DFT results

## Fr5AgO2Te in P4/mmm
r2SCAN+rVV10 results
V_zz(Te): 0.37 ×10²¹ V/m²
asymmetry parameter of the electric field gradient at Te: 0.00

## MnInPuCl6 in P-31c
r2SCAN+U results
V_zz(Mn): -0.152 ×10²¹ V/m²
asymmetry parameter of the electric field gradient at Mn: 0.85
Mn quadrupolar coupling constant C_Q (absolute value): 1.21 MHz
frequency of the uppermost Mn NQR line: 0.329 MHz
V_zz(In): -0.89 ×10²¹ V/m²
asymmetry parameter of the electric field gradient at In: 0.29

## Ag3SbI2F6 in C2/m
r²SCAN results
V_zz(Sb): 1.76 ×10²¹ V/m²
asymmetry parameter of the electric field gradient at Sb: 0.08
Sb quadrupolar coupling constant C_Q (absolute value): 23.1 MHz
frequency of the uppermost Sb NQR line: 6.93 MHz
V_zz(I): 20.9 ×10²¹ V/m²
asymmetry parameter of the electric field gradient at I: 0.57

## La3In2Sn in P-3m1
r²SCAN results
V_zz(In): -3.52 ×10²¹ V/m²
asymmetry parameter of the electric field gradient at In: 0.00
In quadrupolar coupling constant C_Q (absolute value): 65.7 MHz
frequency of the uppermost In NQR line: 10.9 MHz
V_zz(Sn): 8.77 ×10²¹ V/m²
asymmetry parameter of the electric field gradient at Sn: 0.00

## PrNi2Sn2 in I4/mmm
r²SCAN results
V_zz(Ni): 0.10 ×10²¹ V/m²
asymmetry parameter of the electric field gradient at Ni: 0.00
Ni quadrupolar coupling constant C_Q (absolute value): 0.384 MHz
frequency of the uppermost Ni NQR line: 0.192 MHz
V_zz(Sn): 13.3 ×10²¹ V/m²
asymmetry parameter of the electric field gradient at Sn: 0.00

## Sc4Pt7Si2 in Pbam
r²SCAN results
V_zz(Si): -1.03 ×10²¹ V/m²
asymmetry parameter of the electric field gradient at Si: 0.90

## VZn2Al8 in C2/m
r²SCAN results
V_zz(V): 2.27 ×10²¹ V/m²
asymmetry parameter of the electric field gradient at V: 0.26
V quadrupolar coupling constant C_Q (absolute value): 2.86 MHz
frequency of the uppermost V NQR line: 0.608 MHz
V_zz(Zn): -0.90 ×10²¹ V/m²
asymmetry parameter of the electric field gradient at Zn: 0.58

## Mg6ZnCrO8 in P4/mmm
r2SCAN+U results
V_zz(Zn): -0.29 ×10²¹ V/m²
asymmetry parameter of the electric field gradient at Zn: 0.00
Zn quadrupolar coupling constant C_Q (absolute value): 0.869 MHz
frequency of the uppermost Zn NQR line: 0.261 MHz
V_zz(Cr): 2.69 ×10²¹ V/m²
asymmetry parameter of the electric field gradient at Cr: 0.00